Calculated properties

With r²SCAN+SOC, we obtain for ThRuSi3 in #107 a volume of 17.7 Å³ per atom. Calculations on neutral Vac_Ga (site 1 of 2) in RaGa2SiSe6 in #1 (30-atom cell, chemical potentials of the pure elements) with r2SCAN meta-GGA yield a formation energy of 3.61 eV. With HSE06 hybrid DFT, we obtain for Sc2AsSe in #194 an elastic constant C33 of 170.6 GPa, an elastic constant C44 of 73.69 GPa and a Poisson's ratio (Hill average) of 0.226. Calculations on the (110) surface plane of TiRu2Ge in #225 (t_film = 6.4 Å) with TASK yield a work function of 3.92 eV. Calculations on Cu substituting for Co in FrCoF3 in P63/mmc (1 in 6) with r2SCAN meta-GGA yield a lattice constant a of 6.391 Å, a lattice constant c of 5.267 Å and a change in volume per atom of -0.849 %. With TASK, we obtain for Bi2SSeI2 in #6 a hole mass (harmonic mean over directions) of 1.568 m_e. Calculations on the (010) surface plane of Zr2NiSi2 in #12 (t_film = 7.7 Å) with HSE06 hybrid DFT yield a calculated band gap of 0.00 eV. With DFT-LDA, we obtain for the (11-20) surface plane of Ge3SeTe2 in #156 (t_film = 6.1 Å) (remark: doubtful: it includes the strain energy of another functional's geometry) a surface energy of 0.51 J/m². With GGA-PBEsol, we obtain for the (100) surface of AuSnBi2 in Pmmn (7.8 Å film) (remark: doubtful) a density of states within about 0.2 eV of the Fermi level of 0.578 states/eV per atom. Calculations on CrIr2Ru3 in #38 with MACE-MPA-0 (machine-learned potential) yield a volume of 13.8 Å³ per atom. With DD-r²SCANH, we obtain for neutral Vac_Ta in TaOCl2Br in #12 (supercell size: 30 atoms) a calculated widest gap near the Fermi level of 2.139 eV, a calculated gap between filled and empty levels of 1.099 eV, a net spin moment of the cell of 1 μB and a largest spin moment on one atom of 0.271 μB. With HISS, we obtain for a neutral As-on-Ga antisite (site 4 of 8) in Ga8As7Sb in Pm (32-atom cell) a calculated widest gap near the Fermi level of 0.659 eV and a calculated gap between filled and empty levels of 0.659 eV. With r2SCAN meta-GGA, we obtain for P2WO8 in #12 a calculated widest gap near the Fermi level of 2.533 eV and a calculated gap between filled and empty levels of 2.533 eV. With DFT-LDA, we obtain for Se_O (site 8 of 9) in CaGeO3 wollastonite (sublattice concentration 1/18) (remark: doubtful: it includes the strain energy of another functional's geometry) a substitution energy of 4.01 eV. Calculations on the (11-20) surface plane of BaSrPtSi in #160 (t_film = 4.3 Å) with r2SCAN meta-GGA yield a work function of 2.57 eV. With GGA-PBEsol, we obtain for Mn_Si in stannite Cu2HgSiTe4 in #121 (sublattice concentration 1/4) (remark: doubtful: the moment doesn't fit the electron count, so bands are partly filled on this k-mesh) a net spin moment of the cell of 3.178 μB and a largest spin moment on one atom of 3.610 μB.